{"formula": "orthorhombic SnHf24Si15", "sg": "Imm2", "case": "dilute Sn solute", "xc": "r2SCAN", "solution energy E_sol of the solute [eV]": 0.35, "dopant solution energy at the solubility limit [eV]": 0.80, "volume change per dopant atom [Å³]": 10.4, "solute-vacancy binding energy [eV]": 0.50}
{"formula": "orthorhombic IrY15Si16", "sg": "Cmm2", "case": "dilute Ir solute", "xc": "r2SCAN", "remark": "with the Ir on Si", "solution energy E_sol of the solute [eV]": -1.32, "dopant solution energy at the solubility limit [eV]": 0.42, "volume change per dopant atom [Å³]": 4.5, "solute-vacancy binding energy [eV]": -0.22}
{"formula": "orthorhombic PbAl7Cu24", "sg": "Imm2", "case": "dilute Pb solute", "xc": "LDA", "solution energy E_sol of the solute [eV]": 1.58, "dopant solution energy at the solubility limit [eV]": 1.58, "volume change per dopant atom [Å³]": 11.3, "solute-vacancy binding energy [eV]": 0.45}
{"formula": "cubic Al31Mn", "sg": "Pm-3m", "case": "dilute Mn solute", "xc": "r2SCAN", "solution energy E_sol of the solute [eV]": -0.61, "dopant solution energy at the solubility limit [eV]": 0.31, "volume change per dopant atom [Å³]": -4.0, "solute-vacancy binding energy [eV]": -0.14}
{"formula": "cubic Rh15Y16As", "sg": "Fm-3m", "case": "dilute As solute", "xc": "r2SCAN", "solution energy E_sol of the solute [eV]": -1.72, "dopant solution energy at the solubility limit [eV]": 1.58, "volume change per dopant atom [Å³]": 5.3, "solute-vacancy binding energy [eV]": 0.28}
{"formula": "orthorhombic FeW7Ta24", "sg": "Fmmm", "case": "dilute Fe solute", "xc": "r2SCAN", "solution energy E_sol of the solute [eV]": 0.34, "dopant solution energy at the solubility limit [eV]": 0.53, "volume change per dopant atom [Å³]": -4.7, "solute-vacancy binding energy [eV]": 0.37}
{"formula": "rhombohedral Ti11MgB24", "sg": "R-3m", "case": "dilute Mg solute", "xc": "r2SCAN", "solution energy E_sol of the solute [eV]": -0.17, "dopant solution energy at the solubility limit [eV]": 0.37, "volume change per dopant atom [Å³]": 1.9, "solute-vacancy binding energy [eV]": -0.23}
{"formula": "cubic CrMo24W7", "sg": "Fm-3m", "case": "dilute Cr solute", "xc": "r2SCAN", "remark": "with the Cr on Mo", "solution energy E_sol of the solute [eV]": 0.60, "dopant solution energy at the solubility limit [eV]": 0.60, "volume change per dopant atom [Å³]": -3.8, "solute-vacancy binding energy [eV]": 0.04}
{"formula": "monoclinic Sn16Cu47Rh", "sg": "Cm", "case": "dilute Rh solute", "xc": "r2SCAN", "solution energy E_sol of the solute [eV]": -0.65, "dopant solution energy at the solubility limit [eV]": 0.56, "volume change per dopant atom [Å³]": 1.6, "solute-vacancy binding energy [eV]": -0.04}
{"formula": "cubic ZnCo7Si16", "sg": "Fm-3m", "case": "dilute Zn solute", "xc": "r2SCAN", "solution energy E_sol of the solute [eV]": 0.79, "dopant solution energy at the solubility limit [eV]": 0.79, "volume change per dopant atom [Å³]": 6.9, "solute-vacancy binding energy [eV]": -0.13}
{"formula": "cubic PdMo16W15", "sg": "F-43m", "case": "dilute Pd solute", "xc": "r2SCAN", "solution energy E_sol of the solute [eV]": 1.16, "dopant solution energy at the solubility limit [eV]": 1.28, "volume change per dopant atom [Å³]": -0.8, "solute-vacancy binding energy [eV]": 0.54}
{"formula": "Sc15NbGe32", "sg": "Cm", "case": "dilute Nb solute", "xc": "r2SCAN", "solution energy E_sol of the solute [eV]": -1.04, "dopant solution energy at the solubility limit [eV]": 0.12, "volume change per dopant atom [Å³]": -8.0, "solute-vacancy binding energy [eV]": 0.06}
{"formula": "orthorhombic PbHf24Si15", "sg": "Imm2", "case": "dilute Pb solute", "xc": "r2SCAN", "solution energy E_sol of the solute [eV]": 1.37, "dopant solution energy at the solubility limit [eV]": 1.37, "volume change per dopant atom [Å³]": 12.9, "solute-vacancy binding energy [eV]": 0.78}
{"formula": "Nb48Si15P", "sg": "P1", "case": "dilute P solute", "xc": "r2SCAN", "solution energy E_sol of the solute [eV]": -3.04, "dopant solution energy at the solubility limit [eV]": -0.13, "volume change per dopant atom [Å³]": -2.3, "solute-vacancy binding energy [eV]": 0.05}
{"formula": "W5MnB18", "sg": "P3m1", "case": "dilute Mn solute", "xc": "r2SCAN", "solution energy E_sol of the solute [eV]": 0.21, "dopant solution energy at the solubility limit [eV]": 1.31, "volume change per dopant atom [Å³]": -2.4}
{"formula": "Ti35Sn", "sg": "P-6m2", "case": "dilute Sn solute", "xc": "r2SCAN", "solution energy E_sol of the solute [eV]": -1.00, "dopant solution energy at the solubility limit [eV]": 0.38, "volume change per dopant atom [Å³]": 3.3, "solute-vacancy binding energy [eV]": 0.23}